Relaxed structures from a DFT study of these cases:
- tricarbonyl(trimethylenemethane)ruthenium adsorbed on a full inhibitor layer of aniline (bound by aniline → C6H6N* + ½ H2; 3.9 per nm²) on Mo(110), with half a layer of O in threefold hollows (2×1)
- the reaction Ru(tmm)(CO)3 → RuC6H6O2* + CO* (Ru(tmm)(CO)3 = tricarbonyl(trimethylenemethane)ruthenium) at a full inhibitor layer of aniline (bound by aniline → C6H6N* + ½ H2; 3.9 per nm²) on Mo(110), with half a layer of O in threefold hollows (2×1)
- tricarbonyl(trimethylenemethane)ruthenium adsorbed on a full inhibitor layer of aniline (bound by aniline → C6H6N* + ½ H2; 3.9 per nm²), less one molecule per cell, on Mo(110), with half a layer of O in threefold hollows (2×1)
- the reaction Ru(tmm)(CO)3 → RuC6H6O2* + CO* (Ru(tmm)(CO)3 = tricarbonyl(trimethylenemethane)ruthenium) at a full inhibitor layer of aniline (bound by aniline → C6H6N* + ½ H2; 3.9 per nm²), less one molecule per cell, on Mo(110), with half a layer of O in threefold hollows (2×1)

They can include metastable forms and reference structures, such as a clean host or a free molecule. Learned potentials proposed many of the starting structures, and made any amorphous part.

A slab (C43H42Mo104N6O16Ru), relaxed in r2SCAN+rVV10 with the first 52 atoms held:
212
Lattice="13.7045 0 0 -5.4097 13.2607 0 0 0 30" pbc="T T F"
Mo 2.164 0.51 6
Mo 9.016 0.51 6
Mo -0.361 1.53 6
Mo 6.492 1.53 6
Mo 3.967 2.55 6
Mo 10.819 2.55 6
Mo 1.443 3.57 6
Mo 8.295 3.57 6
Mo -1.082 4.59 6
Mo 5.77 4.59 6
Mo 3.246 5.61 6
Mo 10.098 5.61 6
Mo 0.721 6.63 6
Mo 7.573 6.63 6
Mo -1.803 7.65 6
Mo 5.049 7.65 6
Mo 2.525 8.671 6
Mo 9.377 8.671 6
Mo 0 9.691 6
Mo 6.852 9.691 6
Mo -2.525 10.711 6
Mo 4.328 10.711 6
Mo 1.803 11.731 6
Mo 8.655 11.731 6
Mo -0.721 12.751 6
Mo 6.131 12.751 6
Mo 0 0 8.223
Mo 6.852 0 8.223
Mo 4.328 1.02 8.223
Mo 11.18 1.02 8.223
Mo 1.803 2.04 8.223
Mo 8.655 2.04 8.223
Mo -0.721 3.06 8.223
Mo 6.131 3.06 8.223
Mo 3.606 4.08 8.223
Mo 10.459 4.08 8.223
Mo 1.082 5.1 8.223
Mo 7.934 5.1 8.223
Mo -1.443 6.12 8.223
Mo 5.41 6.12 8.223
Mo 2.885 7.14 8.223
Mo 9.737 7.14 8.223
Mo 0.361 8.161 8.223
Mo 7.213 8.161 8.223
Mo -2.164 9.181 8.223
Mo 4.688 9.181 8.223
Mo 2.164 10.201 8.223
Mo 9.016 10.201 8.223
Mo -0.361 11.221 8.223
Mo 6.492 11.221 8.223
Mo -2.885 12.241 8.223
Mo 3.967 12.241 8.223
Mo 2.196 0.525 10.427
Mo -0.363 1.542 10.444
Mo 10.858 2.564 10.427
Mo -1.054 4.604 10.445
Mo 5.816 4.591 10.432
Mo 3.255 5.613 10.441
Mo 0.761 6.635 10.42
Mo 7.596 6.641 10.448
Mo -1.806 7.648 10.441
Mo 2.546 8.658 10.429
Mo 9.409 8.675 10.42
Mo 6.85 9.696 10.443
Mo 1.818 11.732 10.417
Mo 9.05 0.511 10.473
Mo 6.483 1.525 10.495
Mo 4.003 2.563 10.454
Mo 1.442 3.573 10.488
Mo 8.29 3.569 10.453
Mo 10.089 5.61 10.494
Mo 5.036 7.652 10.507
Mo 0.008 9.686 10.47
Mo -2.521 10.724 10.466
Mo 4.35 10.711 10.465
Mo 8.669 11.735 10.471
Mo -0.739 12.763 10.454
Mo 6.135 12.772 10.463
Mo 3.805 4.062 12.539
Mo -1.244 6.088 12.536
Mo 7.409 8.132 12.533
Mo 8.833 2.021 12.584
Mo 0.361 8.179 12.644
Mo 9.022 10.215 12.643
Mo -0.287 11.173 12.588
Mo -5.256 13.244 12.586
Mo 6.825 -0.001 12.654
Mo 11.282 1.052 12.739
Mo 1.788 2.067 12.654
Mo -0.746 3.028 12.746
Mo 10.443 4.094 12.665
Mo 1.151 5.126 12.741
Mo 5.397 6.144 12.673
Mo 2.347 10.193 12.669
Mo 6.473 11.199 12.749
Mo -2.802 12.286 12.748
Mo 3.974 12.252 12.676
Mo 4.286 0.973 12.783
Mo 6.203 3.065 12.788
Mo 7.898 5.047 12.758
Mo 9.785 7.139 12.759
Mo 2.845 7.156 12.755
Mo -2.232 9.117 12.75
Mo 4.781 9.206 12.812
O 8.454 0.444 13.79
O 3.423 2.568 13.795
O -1.647 4.582 13.796
O 7.009 6.612 13.798
O -0.579 9.565 13.799
O -3.108 10.621 13.842
O 8.158 11.683 13.808
O 5.961 1.369 13.884
O 0.911 3.446 13.858
O 9.562 5.457 13.868
O 4.516 7.507 13.883
O 1.943 8.603 13.872
O 5.526 12.662 13.869
C 1.383 11.384 14.053
N 2.296 5.815 14.408
N -2.796 7.834 14.448
N 6.045 9.89 14.431
N 12.293 1.845 14.467
N 7.292 3.826 14.46
H 6.851 9.26 14.535
N -1.792 13.046 14.495
H 3.163 5.322 14.634
H -1.987 7.256 14.678
H -0.548 1.435 14.831
H 8.154 3.374 14.778
H -1.009 12.486 14.833
H 0.304 7.575 15.175
O 0.999 11.528 15.199
H 9.831 1.142 15.274
H 9.157 9.81 15.303
H 2.208 2.008 15.362
C 11.567 2.369 15.586
H 5.276 2.519 15.64
C 1.593 5.902 15.638
C -2.673 13.189 15.615
C 6.593 4.218 15.663
C 10.185 7.94 15.669
H 6.619 12.198 15.729
C 5.779 10.221 15.816
C 2.056 1.109 15.936
C 10.266 1.943 15.855
C 0.566 6.813 15.896
H 7.81 5.957 15.995
C 9.301 8.978 15.977
C 5.576 3.409 16.177
H -0.541 3.67 16.204
H 4.976 8.274 16.218
H -2.329 11.154 16.186
C 12.165 3.31 16.427
H 2.746 4.285 16.438
C 7.004 5.345 16.377
H 11.033 6.093 16.359
C 6.203 11.433 16.366
C -2.83 12.076 16.449
H 2.772 13.21 16.452
C 1.965 5.007 16.646
C 10.391 6.928 16.616
C 5.292 9.216 16.651
H 5.821 0.623 16.802
C 9.554 2.479 16.927
C 1.247 1.16 17.07
H 8.544 2.137 17.126
C -0.038 6.843 17.147
C 8.68 9.014 17.221
H 0.748 2.091 17.315
H -0.802 7.582 17.346
Ru 1.063 11.166 17.329
C 4.987 3.721 17.396
C 1.999 9.532 17.398
C 2.732 12.669 17.392
C 11.463 3.804 17.518
H 8.021 9.84 17.451
C 6.381 5.665 17.577
O 2.508 8.517 17.583
C -3.622 12.142 17.583
C 5.815 0.032 17.712
C 6.128 11.633 17.737
H 4.224 3.06 17.797
C 10.152 3.408 17.763
C -0.528 10.3 17.824
H 3.667 12.286 17.773
C 1.111 0.056 17.899
C 1.369 5.051 17.895
C 9.785 6.986 17.859
C 5.246 9.419 18.025
C 5.374 4.857 18.093
H 6.7 6.552 18.111
H 6.452 12.582 18.148
H -1.761 4.529 18.164
C 0.366 5.978 18.155
C 8.93 8.037 18.173
H -3.705 11.268 18.216
H 4.939 0.118 18.344
O -1.451 9.782 18.289
C 1.649 12.904 18.285
H 9.601 3.812 18.604
H 9.975 6.201 18.58
C 5.66 10.625 18.575
H 1.695 4.36 18.665
H 4.871 8.627 18.662
H 0.496 0.111 18.789
H 4.9 5.11 19.034
H -0.087 6.04 19.138
H 8.46 8.094 19.148
C 1.529 11.883 19.306
H 5.619 10.78 19.647
H 2.44 11.47 19.724
H 0.685 11.928 19.985

A slab (C43H42Mo104N6O16Ru), relaxed in r2SCAN+rVV10 with the first 52 atoms held:
212
Lattice="13.7045 0 0 -5.4097 13.2607 0 0 0 30" pbc="T T F"
Mo 2.164 0.51 6
Mo 9.016 0.51 6
Mo -0.361 1.53 6
Mo 6.492 1.53 6
Mo 3.967 2.55 6
Mo 10.819 2.55 6
Mo 1.443 3.57 6
Mo 8.295 3.57 6
Mo -1.082 4.59 6
Mo 5.77 4.59 6
Mo 3.246 5.61 6
Mo 10.098 5.61 6
Mo 0.721 6.63 6
Mo 7.573 6.63 6
Mo -1.803 7.65 6
Mo 5.049 7.65 6
Mo 2.525 8.671 6
Mo 9.377 8.671 6
Mo 0 9.691 6
Mo 6.852 9.691 6
Mo -2.525 10.711 6
Mo 4.328 10.711 6
Mo 1.803 11.731 6
Mo 8.655 11.731 6
Mo -0.721 12.751 6
Mo 6.131 12.751 6
Mo 0 0 8.223
Mo 6.852 0 8.223
Mo 4.328 1.02 8.223
Mo 11.18 1.02 8.223
Mo 1.803 2.04 8.223
Mo 8.655 2.04 8.223
Mo -0.721 3.06 8.223
Mo 6.131 3.06 8.223
Mo 3.606 4.08 8.223
Mo 10.459 4.08 8.223
Mo 1.082 5.1 8.223
Mo 7.934 5.1 8.223
Mo -1.443 6.12 8.223
Mo 5.41 6.12 8.223
Mo 2.885 7.14 8.223
Mo 9.737 7.14 8.223
Mo 0.361 8.161 8.223
Mo 7.213 8.161 8.223
Mo -2.164 9.181 8.223
Mo 4.688 9.181 8.223
Mo 2.164 10.201 8.223
Mo 9.016 10.201 8.223
Mo -0.361 11.221 8.223
Mo 6.492 11.221 8.223
Mo -2.885 12.241 8.223
Mo 3.967 12.241 8.223
Mo 2.197 0.527 10.426
Mo -0.365 1.541 10.443
Mo 4.002 2.559 10.448
Mo 10.859 2.568 10.426
Mo -1.055 4.607 10.446
Mo 5.819 4.592 10.424
Mo 3.257 5.606 10.43
Mo 0.755 6.634 10.42
Mo -1.807 7.652 10.439
Mo 2.54 8.655 10.423
Mo 9.409 8.679 10.423
Mo 6.849 9.697 10.439
Mo 1.816 11.724 10.42
Mo 9.044 0.513 10.47
Mo 6.487 1.519 10.495
Mo 1.44 3.573 10.487
Mo 8.293 3.566 10.455
Mo 10.087 5.613 10.493
Mo 7.598 6.645 10.452
Mo 5.041 7.656 10.499
Mo 0.009 9.692 10.488
Mo -2.511 10.726 10.469
Mo 4.338 10.71 10.463
Mo 8.669 11.737 10.47
Mo -0.732 12.756 10.453
Mo 6.132 12.773 10.459
Mo 3.803 4.07 12.527
Mo -1.251 6.089 12.537
Mo 7.409 8.139 12.542
Mo 8.84 2.017 12.576
Mo 9.021 10.222 12.635
Mo -0.237 11.174 12.617
Mo -5.252 13.239 12.586
Mo 11.277 1.061 12.733
Mo 1.782 2.07 12.65
Mo -0.748 3.035 12.743
Mo 10.437 4.102 12.667
Mo 1.153 5.117 12.749
Mo 5.402 6.151 12.659
Mo 2.846 7.14 12.714
Mo 0.351 8.16 12.664
Mo 6.465 11.207 12.737
Mo -2.804 12.294 12.734
Mo 3.975 12.292 12.652
Mo 1.399 13.248 12.662
Mo 4.283 0.97 12.775
Mo 6.193 3.082 12.774
Mo 7.892 5.061 12.759
Mo 9.799 7.151 12.76
Mo -2.22 9.141 12.752
Mo 4.773 9.197 12.77
Mo 2.312 10.253 12.752
O 8.414 0.443 13.795
O 3.417 2.569 13.773
O -1.657 4.58 13.805
O 7.002 6.62 13.807
O -0.54 9.608 13.815
O -3.11 10.633 13.835
O 8.143 11.677 13.807
O 5.959 1.379 13.859
O 0.903 3.437 13.866
O 9.558 5.472 13.87
O 4.496 7.505 13.859
O 1.894 8.521 13.862
O 5.518 12.67 13.861
N 2.328 5.789 14.396
N 6.019 9.881 14.395
N 12.295 1.838 14.461
N 7.257 3.845 14.457
N -2.811 7.879 14.456
H 6.85 9.295 14.549
N -1.839 13.063 14.499
H 3.238 5.356 14.574
C 2.514 10.985 14.586
H -1.973 7.359 14.71
H -0.541 1.431 14.814
H 8.128 3.407 14.772
H -1.072 12.478 14.839
H -0.239 6.121 15.212
H 9.772 1.294 15.256
H 9.063 9.805 15.26
H 2.447 2.126 15.482
H 5.095 2.657 15.515
C 11.601 2.382 15.587
C -2.717 13.246 15.625
C 6.559 4.226 15.66
C 1.858 6.165 15.678
C 10.14 7.97 15.658
C 5.632 10.22 15.748
O 2.594 11.236 15.725
C 10.271 2.051 15.85
H 6.608 12.133 15.756
C 9.217 8.981 15.943
C 2.182 1.229 16.018
C 0.505 6.332 15.974
H 4.668 8.332 16.044
H 6.797 0.639 16.076
C 5.465 3.481 16.107
H 7.896 5.847 16.099
H -2.64 11.157 16.103
H -0.42 3.555 16.207
C 6.057 11.41 16.338
C 12.266 3.266 16.439
C 7.052 5.267 16.449
H 11.005 6.138 16.366
C -3.019 12.122 16.403
H 3.852 6.201 16.472
C 4.976 9.258 16.513
H 5.044 0.441 16.603
C 10.355 6.971 16.616
C 2.801 6.345 16.696
C 6.092 0.263 16.811
O -1.052 9.573 16.792
C 9.606 2.624 16.933
C -0.176 10.302 16.969
H 8.57 2.368 17.126
C 1.387 1.327 17.158
C 8.569 9.007 17.175
C 4.898 3.745 17.349
C 0.111 6.702 17.254
H 7.867 9.806 17.383
H 1.027 2.302 17.462
C 11.612 3.795 17.543
H -0.938 6.859 17.465
Ru 1.217 11.442 17.537
C -3.807 12.234 17.538
H 8.622 0.161 17.747
H 4.067 3.138 17.691
C 6.471 5.529 17.684
C 5.797 11.643 17.683
C 10.277 3.486 17.788
C 1.088 0.207 17.921
C 9.735 7.026 17.852
C 4.747 9.49 17.861
C 2.397 6.685 17.976
C 5.408 4.76 18.146
C 8.843 8.052 18.143
H -4.015 11.345 18.122
H 6.122 12.577 18.129
C 6.488 0.142 18.172
H -1.556 4.471 18.201
H 6.864 6.337 18.288
C 1.05 6.878 18.26
C 2.441 13.092 18.433
H 4.243 8.738 18.452
C 5.147 10.684 18.45
H 9.76 3.905 18.643
H 9.938 6.253 18.583
H 0.477 0.297 18.811
H 3.138 6.802 18.757
C 1.809 10.206 18.811
H -0.913 12.728 18.752
C 0.146 12.629 18.967
H 4.974 4.959 19.119
H 8.359 8.104 19.111
H 0.737 7.167 19.255
H 4.948 10.863 19.5
H 2.754 12.9 19.452
O 2.093 9.579 19.738
H 0.395 12.423 20.002

A slab (C36H36Mo104N6O13), relaxed in r2SCAN+rVV10 with the first 52 atoms held:
195
Lattice="13.7045 0 0 -5.4097 13.2607 0 0 0 27.5" pbc="T T F"
Mo 2.164 0.51 6
Mo 9.016 0.51 6
Mo -0.361 1.53 6
Mo 6.492 1.53 6
Mo 3.967 2.55 6
Mo 10.819 2.55 6
Mo 1.443 3.57 6
Mo 8.295 3.57 6
Mo -1.082 4.59 6
Mo 5.77 4.59 6
Mo 3.246 5.61 6
Mo 10.098 5.61 6
Mo 0.721 6.63 6
Mo 7.573 6.63 6
Mo -1.803 7.65 6
Mo 5.049 7.65 6
Mo 2.525 8.671 6
Mo 9.377 8.671 6
Mo 0 9.691 6
Mo 6.852 9.691 6
Mo -2.525 10.711 6
Mo 4.328 10.711 6
Mo 1.803 11.731 6
Mo 8.655 11.731 6
Mo -0.721 12.751 6
Mo 6.131 12.751 6
Mo 0 0 8.223
Mo 6.852 0 8.223
Mo 4.328 1.02 8.223
Mo 11.18 1.02 8.223
Mo 1.803 2.04 8.223
Mo 8.655 2.04 8.223
Mo -0.721 3.06 8.223
Mo 6.131 3.06 8.223
Mo 3.606 4.08 8.223
Mo 10.459 4.08 8.223
Mo 1.082 5.1 8.223
Mo 7.934 5.1 8.223
Mo -1.443 6.12 8.223
Mo 5.41 6.12 8.223
Mo 2.885 7.14 8.223
Mo 9.737 7.14 8.223
Mo 0.361 8.161 8.223
Mo 7.213 8.161 8.223
Mo -2.164 9.181 8.223
Mo 4.688 9.181 8.223
Mo 2.164 10.201 8.223
Mo 9.016 10.201 8.223
Mo -0.361 11.221 8.223
Mo 6.492 11.221 8.223
Mo -2.885 12.241 8.223
Mo 3.967 12.241 8.223
Mo 2.193 0.524 10.42
Mo -0.369 1.538 10.449
Mo 3.994 2.564 10.448
Mo 10.856 2.565 10.424
Mo 5.815 4.586 10.427
Mo 3.242 5.614 10.448
Mo 0.756 6.639 10.431
Mo 9.411 8.675 10.427
Mo 6.846 9.687 10.441
Mo 4.361 10.71 10.437
Mo 1.824 11.729 10.4
Mo -0.728 12.761 10.444
Mo 9.042 0.508 10.469
Mo 6.484 1.518 10.496
Mo 1.436 3.57 10.494
Mo 8.291 3.564 10.458
Mo -1.054 4.605 10.452
Mo 10.088 5.61 10.497
Mo 7.6 6.636 10.451
Mo 5.04 7.645 10.489
Mo -1.806 7.655 10.451
Mo 2.549 8.683 10.454
Mo -0.007 9.693 10.478
Mo -2.517 10.725 10.47
Mo 8.665 11.733 10.469
Mo 6.137 12.763 10.467
Mo 3.802 4.044 12.543
Mo 7.394 8.128 12.546
Mo 8.837 2.017 12.586
Mo 1.772 2.065 12.648
Mo -1.246 6.09 12.551
Mo 2.314 10.195 12.574
Mo 8.999 10.21 12.642
Mo -0.226 11.183 12.588
Mo -5.251 13.22 12.588
Mo 11.248 1.069 12.735
Mo -0.752 3.032 12.75
Mo 10.434 4.103 12.672
Mo 5.388 6.142 12.662
Mo 2.855 7.105 12.741
Mo 0.343 8.175 12.678
Mo 6.441 11.176 12.739
Mo 3.94 12.243 12.66
Mo -2.804 12.273 12.71
Mo 1.402 13.24 12.658
Mo 4.286 0.988 12.756
Mo 6.191 3.076 12.778
Mo 1.138 5.137 12.794
Mo 7.893 5.053 12.758
Mo 9.789 7.156 12.766
Mo -2.223 9.139 12.766
Mo 4.759 9.207 12.784
O 8.428 0.411 13.786
O 3.376 2.533 13.801
O -1.662 4.578 13.817
O 6.997 6.613 13.802
O 1.947 8.65 13.814
O -0.529 9.633 13.822
O -3.129 10.641 13.838
O 8.113 11.652 13.813
O 5.521 12.679 13.831
O 5.964 1.358 13.863
O 0.901 3.431 13.884
O 9.554 5.472 13.876
O 4.512 7.504 13.871
N -1.714 12.976 14.445
N 12.277 1.831 14.456
N 7.238 3.851 14.472
N 2.231 5.895 14.477
N -2.823 7.885 14.479
N 5.797 9.999 14.491
H -2.001 7.334 14.723
H -0.873 12.459 14.706
H 13.12 1.365 14.796
H 8.098 3.433 14.832
H 3.081 5.403 14.757
H 6.632 9.52 14.831
H 9.783 1.259 15.3
H 1.924 1.646 15.27
H 3.226 9.806 15.302
H 9.133 9.863 15.31
H 4.933 2.816 15.379
H -0.313 5.95 15.411
C 11.603 2.367 15.597
C 6.472 4.304 15.602
C 5.185 10.648 15.604
C -2.533 12.998 15.606
C 1.742 6.534 15.651
C 10.122 7.976 15.676
C 1.955 0.755 15.881
C 10.286 2.015 15.89
C 5.269 3.678 15.936
C 3.824 10.514 15.866
C 0.39 6.538 15.995
C 9.237 9.018 15.975
H 7.87 5.842 16.129
H -0.407 3.539 16.196
H 3.706 7.195 16.195
H 7.008 11.633 16.173
H -1.733 11.118 16.274
C 12.281 3.25 16.443
C 6.937 5.358 16.388
H 10.91 6.097 16.359
C 5.959 11.489 16.413
C 2.659 7.196 16.474
C -2.429 11.921 16.497
C 10.284 6.946 16.614
C 3.236 11.236 16.902
C 1.136 0.666 17.004
C 9.646 2.558 17.001
C 4.52 4.125 17.02
C -0.036 7.237 17.123
H 2.175 11.117 17.091
H 0.435 1.467 17.213
H 8.624 2.268 17.22
C 8.571 9.037 17.197
H 3.586 3.627 17.259
H -1.088 7.245 17.382
H 7.905 9.863 17.419
C 6.192 5.786 17.478
C 5.37 12.191 17.451
C 11.646 3.767 17.563
C 2.228 7.877 17.599
C -3.24 11.851 17.617
C 4.002 12.077 17.695
C 10.322 3.431 17.842
C 4.98 5.18 17.796
C 9.642 6.993 17.84
C 0.874 7.915 17.921
C -4.18 12.846 17.871
H 6.56 6.612 18.074
C 8.782 8.044 18.143
H 5.975 12.863 18.051
H -1.519 4.45 18.211
H 2.952 8.4 18.213
H -3.152 11 18.283
H 3.542 12.641 18.497
H 4.397 5.534 18.637
H 9.799 6.192 18.552
H 9.824 3.835 18.715
H -4.819 12.787 18.743
H 0.534 8.461 18.793
H 8.281 8.085 19.102

A slab (C43H42Mo104N6O16Ru), relaxed in r2SCAN+rVV10 with the first 52 atoms held:
212
Lattice="13.7045 0 0 -5.4097 13.2607 0 0 0 30" pbc="T T F"
Mo 2.164 0.51 6
Mo 9.016 0.51 6
Mo -0.361 1.53 6
Mo 6.492 1.53 6
Mo 3.967 2.55 6
Mo 10.819 2.55 6
Mo 1.443 3.57 6
Mo 8.295 3.57 6
Mo -1.082 4.59 6
Mo 5.77 4.59 6
Mo 3.246 5.61 6
Mo 10.098 5.61 6
Mo 0.721 6.63 6
Mo 7.573 6.63 6
Mo -1.803 7.65 6
Mo 5.049 7.65 6
Mo 2.525 8.671 6
Mo 9.377 8.671 6
Mo 0 9.691 6
Mo 6.852 9.691 6
Mo -2.525 10.711 6
Mo 4.328 10.711 6
Mo 1.803 11.731 6
Mo 8.655 11.731 6
Mo -0.721 12.751 6
Mo 6.131 12.751 6
Mo 0 0 8.223
Mo 6.852 0 8.223
Mo 4.328 1.02 8.223
Mo 11.18 1.02 8.223
Mo 1.803 2.04 8.223
Mo 8.655 2.04 8.223
Mo -0.721 3.06 8.223
Mo 6.131 3.06 8.223
Mo 3.606 4.08 8.223
Mo 10.459 4.08 8.223
Mo 1.082 5.1 8.223
Mo 7.934 5.1 8.223
Mo -1.443 6.12 8.223
Mo 5.41 6.12 8.223
Mo 2.885 7.14 8.223
Mo 9.737 7.14 8.223
Mo 0.361 8.161 8.223
Mo 7.213 8.161 8.223
Mo -2.164 9.181 8.223
Mo 4.688 9.181 8.223
Mo 2.164 10.201 8.223
Mo 9.016 10.201 8.223
Mo -0.361 11.221 8.223
Mo 6.492 11.221 8.223
Mo -2.885 12.241 8.223
Mo 3.967 12.241 8.223
Mo 2.196 0.522 10.425
Mo 3.993 2.565 10.447
Mo 10.858 2.563 10.424
Mo 5.814 4.589 10.426
Mo 3.24 5.618 10.444
Mo 0.755 6.64 10.431
Mo 9.415 8.673 10.43
Mo 6.849 9.685 10.441
Mo 4.359 10.712 10.434
Mo 1.822 11.734 10.402
Mo -0.729 12.759 10.445
Mo 9.042 0.509 10.469
Mo -0.364 1.534 10.45
Mo 6.487 1.521 10.494
Mo 1.435 3.568 10.491
Mo 8.291 3.565 10.455
Mo -1.052 4.604 10.452
Mo 10.092 5.607 10.496
Mo 7.604 6.638 10.452
Mo -1.804 7.65 10.45
Mo 5.04 7.646 10.489
Mo 2.549 8.685 10.454
Mo -0.006 9.696 10.475
Mo -2.518 10.722 10.467
Mo 8.668 11.733 10.473
Mo 6.136 12.762 10.468
Mo 3.793 4.053 12.536
Mo 7.397 8.122 12.545
Mo 8.838 2.011 12.582
Mo -1.25 6.091 12.554
Mo 2.309 10.207 12.568
Mo -0.228 11.191 12.594
Mo -5.249 13.222 12.591
Mo 4.289 0.991 12.743
Mo 11.253 1.061 12.737
Mo 1.775 2.067 12.662
Mo -0.749 3.034 12.743
Mo 10.435 4.1 12.668
Mo 7.9 5.057 12.745
Mo 5.38 6.141 12.664
Mo 2.843 7.113 12.743
Mo 0.337 8.18 12.672
Mo -2.216 9.149 12.745
Mo 8.999 10.204 12.653
Mo 6.432 11.182 12.727
Mo 3.934 12.244 12.662
Mo -2.807 12.283 12.732
Mo 1.392 13.252 12.668
Mo 6.186 3.084 12.776
Mo 1.144 5.134 12.787
Mo 9.805 7.158 12.787
Mo 4.763 9.197 12.773
O 8.429 0.42 13.788
O 3.385 2.541 13.796
O -1.669 4.565 13.813
O 6.982 6.596 13.806
O 1.945 8.668 13.807
O -0.531 9.637 13.823
O -3.141 10.633 13.844
O 8.091 11.637 13.805
O 5.515 12.673 13.838
O 5.948 1.38 13.869
O 0.904 3.433 13.882
O 9.551 5.466 13.881
O 4.498 7.506 13.874
N 12.313 1.804 14.443
N 7.259 3.848 14.472
N 2.176 5.941 14.487
N -2.846 7.951 14.485
N 5.822 9.982 14.473
N -1.802 13.065 14.461
H -0.516 1.372 14.751
H 8.128 3.404 14.774
H 3.046 5.519 14.811
H -1.973 7.535 14.811
H 6.693 9.555 14.789
H -0.943 12.64 14.812
H 4.663 3.781 15.225
H 3.231 9.869 15.225
H -0.377 5.631 15.307
H 8.33 7.508 15.301
H 9.811 1.294 15.37
H -4.221 12.299 15.361
C 2.888 0.34 15.578
C 11.691 2.324 15.619
C 6.677 4.422 15.635
C 1.55 6.544 15.616
C 10.206 8.518 15.618
C 5.222 10.603 15.6
C 3.85 10.52 15.831
C 5.304 4.361 15.88
C 0.197 6.339 15.894
C 8.866 8.241 15.892
C -3.801 13.14 15.898
C 10.373 2.011 15.957
H 4.457 1.697 16.099
H -0.243 3.385 16.187
H 3.352 7.529 16.235
H -1.754 9.597 16.239
H 7.081 11.432 16.266
C 3.464 1.348 16.351
H 8.569 5.121 16.362
C -1.266 3.152 16.46
C 2.303 7.366 16.459
C -2.791 9.375 16.467
C 6.018 11.357 16.469
C 7.503 5.07 16.557
O 6.841 0.782 16.655
C 0.899 0.46 16.947
C 3.279 11.218 16.89
C 4.764 4.978 17.005
C -0.4 6.978 16.979
C 8.233 8.841 16.978
H 2.208 11.153 17.041
C 9.808 2.555 17.109
H 13.606 0.102 17.178
H 3.695 4.923 17.184
H -1.45 6.8 17.188
H 7.192 8.61 17.178
C 2.753 1.918 17.398
H 8.786 2.307 17.366
C 1.702 7.994 17.54
C 5.444 12.03 17.534
C 11.871 3.679 17.61
C -3.425 9.955 17.556
C 1.463 1.487 17.693
C 6.96 5.669 17.684
C 4.068 11.973 17.744
C 6.575 0.709 17.765
C 0.345 7.815 17.799
C 8.933 9.704 17.809
C 10.548 3.391 17.935
C 5.586 5.642 17.906
H 3.209 2.709 17.981
H -1.241 4.325 18.247
H 2.299 8.641 18.175
H -2.872 10.624 18.205
H 6.064 12.628 18.193
H -1.304 12.265 18.279
H 7.615 6.177 18.382
H 0.902 1.948 18.497
H -0.124 8.313 18.64
H 8.438 10.175 18.65
H 3.618 12.514 18.567
H 0.784 11.039 18.71
H 10.1 3.807 18.83
H 5.162 6.114 18.784
C -1.23 12.686 19.274
Ru 6.114 0.502 19.612
H -2.098 13.233 19.618
C 0.839 11.518 19.68
C 5.356 2.232 19.891
O 4.856 3.24 20.102
C -0.356 12.079 20.229
C 7.841 0.918 20.32
H 1.603 11.146 20.352
O 8.874 1.147 20.758
C -0.18 12.816 21.442
H 4.385 0.097 21.85
H 0.557 12.472 22.158
